{"compound": "trigonal Mg₂O₃Zn", "space_group": "P-3m1, no. 164", "system": "native O interstitial (Oᵢ)", "method": "r2SCAN with HSE06 band edges", "emission bandwidth at 300 K for hole capture by a center of charge -2 [eV]": 0.77}
{"compound": "monoclinic zinc diarsenide", "system": "Zn hopping between interstitial positions, path: the easiest that leads in all three directions", "method": "r2SCAN on a learned potential's paths", "3D migration barrier [eV]": 1.46}
{"compound": "Ta₂V₀.₅Ni₀.₅O₆", "space_group": "P4₂/mnm, no. 136", "system": "random solid solution", "method": "hybrid DFT (HSE06)", "calculated band gap [eV]": 1.6}
{"compound": "rhombohedral AuS₂Y", "space_group": "R-3m, no. 166", "system": "native Y interstitial (Yᵢ)", "method": "hybrid DFT (HSE06)", "(+3/+1) thermodynamic transition level above the valence band edge [eV]": 0.97, "(+3/+1) thermodynamic transition level below the conduction band edge [eV]": 1.79}
{"compound": "monoclinic AgAuO₂", "space_group": "P2₁/c, no. 14", "system": "N at the O position (N_{O})", "method": "r2SCAN with HSE06 band edges", "emission bandwidth at 300 K for hole capture by a center of charge -1 [eV]": 0.22}
{"compound": "CaZnSn", "space_group": "P63mc", "system": "neutral Ca vacancy, Ca-rich", "method": "DFT (r2SCAN)", "unrelaxed defect formation energy [eV]": 2.40}
{"compound": "Cs3Cr2Br9", "space_group": "P63/mmc", "system": "(0001) surface, ending in Cs over 3 Br", "method": "r2SCAN+U+rVV10", "on-site magnetic moment μ of the outermost Cr atoms [μB]": 2.86}
{"compound": "triclinic sodium metaphosphate (NaPO₃)", "space_group": "P-1, no. 2", "system": "F at the O position (F_{O}), 2i site at (0.13, 0.73, 0.51), under the growth conditions most favorable for the defect", "method": "r2SCAN with HSE06 band edges", "formation energy at the VBM for charge state +1 [eV]": -2.63, "formation energy at the VBM for charge state 0 [eV]": 2.20, "formation energy at the VBM for charge state -1 [eV]": 6.16}